First-principles data

With PET-OMat-S (machine-learned potential), we obtain for MoAlO4 (Cmmm, no. 65) (remark: doubtful: it relaxed to a cell whose proportions differ from the given one's by over 8%) an isotropic shear modulus μ (Hill approximation) of 113.8 GPa, a Hill-averaged Young's modulus of 289.7 GPa, a Poisson's ratio from the Hill-averaged bulk and shear moduli of 0.273, a longitudinal wave velocity of the polycrystalline aggregate of 8.530 km/s, a speed of sound (shear waves, polycrystal) of 4.769 km/s and a θD from the mean sound velocity of 725.5 K.
With LDA, we obtain for Zn2BiSbO6 (R-3, no. 148) (remark: doubtful) a hole effective mass (harmonic mean over directions) of 1.648 mₑ.
With PBEsol, we obtain for ordered Hf0.5Zr0.5O2 (Pc, no. 7) (-1% biaxial strain in the (001) plane) a calculated direct band gap of 4.186 eV.
Calculations on YNi2Zn (R-3m, no. 166) with r2SCAN yield a resistivity ρ at 300 K of 14.5 uOhm cm.